Computed values

Task: estimate the r2SCAN result for V3Ni4Ga2 (space group P-3m1).
Answer: formation energy -0.28 eV/atom